Calculated properties

Crystal, Symmetry, Theory, Result
tetragonal La₂MgIr₃As₄, No. 115, r²SCAN, interband ε_2 at 0.5 eV 42; interband ε_2 at 0.75 eV 23; interband ε_2 at 1 eV 26; interband ε_2 at 1.25 eV 18; interband ε_2 at 1.5 eV 13; interband ε_2 at 2 eV 11
tetragonal Mn₃Co, No. 123, r²SCAN, Bader partial charge averaged over Mn sites 0.18 e; Bader partial charge averaged over Co sites -0.55 e
cubic DyTl₃, No. 221, r²SCAN, shear modulus G 18.0 GPa; E 48.7 GPa; Poisson ratio 0.35; theoretical density 12.3 g/cm^3; bulk modulus 55.8 GPa; Ranganathan–Ostoja-Starzewski anisotropy index 0.31
YPtAu2, Cmcm, r²SCAN, plasma energy 4.29 eV; √⟨v_F²⟩ 6.83 ×10⁵ m/s; product of resistivity and mean free path 19.0 ×10⁻¹⁶ Ω m²; lowest plasma frequency ω_p 2.84 eV; highest plasma frequency ω_p in any direction 5.51 eV; electrical resistivity times electron mean free path (ρ·λ) for transport along the best axis 12.7 ×10⁻¹⁶ Ω m²
VW5Mo6, Immm, r²SCAN, second-order elastic constant C44 120 GPa; second-order elastic constant C55 169 GPa; second-order elastic constant C66 120 GPa
monoclinic Ag₅Zn₂Al₅, No. 12, r²SCAN, ε′(633 nm) -26; imaginary part of the relative permittivity at 633 nm 26
cubic SrSnF₆, No. 225, r²SCAN, K_0 52 GPa
monoclinic C₁₆H₁₄Ag₂CuN₆, No. 15, r2SCAN+rVV10 shifted to the HSE06 gap, photon energy at which the direct absorption coefficient reaches 1 μm⁻¹ 3.02 eV; theoretical absorption edge offset above E_g 0.04 eV; photon energy at which the direct absorption coefficient reaches 10 μm⁻¹ 4.66 eV; α_direct at λ = 589 nm 0.00 per μm; η_max of an ideal 0.5 μm thick solar cell (direct transitions only) 2.3 %